Computed values

ordered Cs₀.₅K₀.₂₅Rb₀.₂₅Mg₀.₅Cd₀.₅Sb [Fmm2, orthorhombic] | PBEsol | excess enthalpy over a mechanical mixture of Pmm2 CsRbMgCdSb₂ and Pmm2 CsKMgCdSb₂: -0.066 meV atom⁻¹